crystal	system	method	remark	shift of the onset of the O K-edge absorption (relative to the same atom without the defect) [eV]	shift of the centroid of the O K-edge absorption (relative to the same atom without the defect) [eV]
amorphous InGaZnO₄ cooled from the melt at 3 K/ps	O atom (neighbours Ga at 1.77 Å (which has 3 O), Zn at 1.96 Å (4 O), In at 2.19 Å (5 O); 3.48 Å from the defect) at an O vacancy (charge +2; the missing O was bonded to 1 Ga and 2 Zn; nearest metals Zn at 2.2 Å, Ga at 2.7 Å, Zn at 2.8 Å, Zn at 3.0 Å and Ga at 3.5 Å)	LAK with a full core hole on r2SCAN geometries	such values missed their lab check; a learned potential made the glass; includes a lasting rearrangement of the glass	-0.37	-0.07
amorphous InZnO_x (In/Zn = 1/1)	O atom (of a hydroxyl; neighbours Zn at 2.07 Å (which has 4 O), Zn at 2.07 Å (4 O), Zn at 2.07 Å (4 O); H at 0.987 Å; 0.99 Å from the defect) at interstitial H (charge +1; as a hydroxyl; nearest metals Zn at 2.3 Å, Zn at 2.3 Å, Zn at 2.6 Å, Zn at 2.9 Å and In at 3.0 Å)	r2SCAN with half a core hole	such values missed their lab check; a learned potential made the glass	1.97	1.43
amorphous InZnO_x (In/Zn = 1/2)	O atom (neighbours Zn at 1.97 Å (which has 4 O), Zn at 2.03 Å (4 O), In at 2.11 Å (5 O), In at 2.31 Å (6 O); 2.23 Å from the defect) at an O vacancy (charge +2; the missing O was bonded to 2 In and 2 Zn; nearest metals Zn at 1.7 Å, In at 2.2 Å, In at 2.3 Å, Zn at 2.9 Å and Zn at 3.2 Å)	r2SCAN with a full core hole	such values missed their lab check; a learned potential made the glass	-0.09	-0.16